First-principles data

[BLYP] Sr2PbSn3O6, freestanding sheet (remark: doubtful: the cell and its end members may not have kept one structure): ΔE_mix vs. isostructural 2D PbSnO2 and 2D SrSnO2 = -15.18 meV per atom